First-principles data

[r2SCAN+rVV10] Cu2CrSe4 in I-42m: valence-band separation Ev1 − Ev2 = 0.06 eV
[DFT-r2SCAN] MgSc2HfN4 in P2/m: valence-band separation Ev1 − Ev2 = 0.00 eV
[DFT-r2SCAN] Tm2Ti2O7 (thulium titanate) in Fd-3m: valence-band separation Ev1 − Ev2 = 0.00 eV
[r2SCAN+rVV10] ordered BI2Br in Pm: valence-band separation Ev1 − Ev2 = 0.29 eV
[r2SCAN+rVV10] C11H8ClN3O in P-1: valence-band separation Ev1 − Ev2 = 0.06 eV
[DFT-r2SCAN] RbGaPH in P3m1: valence-band separation Ev1 − Ev2 = 0.00 eV
[r2SCAN+rVV10] Tl5AsBr8 in F-43m: valence-band separation Ev1 − Ev2 = 0.63 eV
[r2SCAN+rVV10] Pb3SnTe4 in Pmn2_1: valence-band separation Ev1 − Ev2 = 0.00 eV
[r2SCAN+rVV10] TlMgScCl6 in P-31c: valence-band separation Ev1 − Ev2 = 0.54 eV
[DFT-r2SCAN] CaLaCuS3 in Pnma: valence-band separation Ev1 − Ev2 = 0.00 eV
[DFT-r2SCAN] Na5WO4N in Cmc2_1: valence-band separation Ev1 − Ev2 = 0.00 eV
[r2SCAN+rVV10] C10H10N2O2S in Cc: valence-band separation Ev1 − Ev2 = 0.11 eV
[r2SCAN+rVV10] RbErSeS in R3m: valence-band separation Ev1 − Ev2 = 0.00 eV
[r2SCAN+rVV10] Rb2Pb3Br8 in C2/m: valence-band separation Ev1 − Ev2 = 0.01 eV
[DFT-r2SCAN] AgRhS2 in P3m1: valence-band separation Ev1 − Ev2 = 0.06 eV
[r2SCAN+rVV10] Fr2HgPo2 in C2/m: valence-band separation Ev1 − Ev2 = 0.20 eV
[DFT-r2SCAN] Zr2O(AsO4)2 in Cmce: valence-band separation Ev1 − Ev2 = 0.00 eV
[r2SCAN+rVV10] ZnPd(NH3)4(C2O4)2·4H2O in I222: valence-band separation Ev1 − Ev2 = 0.17 eV
[DFT-r2SCAN] Na5CuO2(OH)2 in Pnma: valence-band separation Ev1 − Ev2 = 0.00 eV
[r2SCAN+rVV10] Li2SrCeCl8 in P2/m: valence-band separation Ev1 − Ev2 = 0.15 eV
[DFT-r2SCAN] PbCd2F8 in I-42m: valence-band separation Ev1 − Ev2 = 0.04 eV
[r2SCAN+rVV10] Tl2NdTbS4 in P2/m: valence-band separation Ev1 − Ev2 = 0.71 eV
[r2SCAN+rVV10] RbKPbBr4 in I4mm: valence-band separation Ev1 − Ev2 = 1.09 eV
[DFT-r2SCAN] Ba3SrTi4O12 in I4mm: valence-band separation Ev1 − Ev2 = 0.18 eV